Computed values

DFT (r2SCAN) run on Sn at the W(001)/TiN(001) coincidence interface, most stable solute position, Γ = 1/0.80 atoms/nm², 8:9 interface supercell, twisted by 45°, TiN lattice strained -0.2% and -0.2% (remark: an idealized interface, with no sites tried inside the TiN) finished: nearest Ti neighbour distance from the Sn solute = 2.70 angstrom, nearest W neighbour distance from the Sn solute = 2.73 angstrom, nearest N neighbour distance from the Sn solute = 2.85 angstrom, Bader charge of the Sn solute = -0.26 e, Voronoi atomic volume of segregated Sn = 17.1 Å^3